Task: estimate the SCAN result for a (001) slab of ordered Zr$_{0.5}$Ti$_{0.5}$O$_{2}$ (space group P2$_{1}$) (15.3 Å thick film).
Answer: electron affinity 1.25 eV

Q: What does TASK give for AlGeO$_{3}$ (space group P$\bar{3}$1m)?
A: The mean electron mass is 0.48 m_e.

Task: estimate the r²SCAN+SOC result for LiPtPd2 (space group Cmmm).
Answer: volume 14.2 Å³/atom

Q: What does r²SCAN give for CoRhSnTi (space group F$\bar{4}$3m) (remark: not the ground state)?
A: The volume is 15.0 Å³/atom.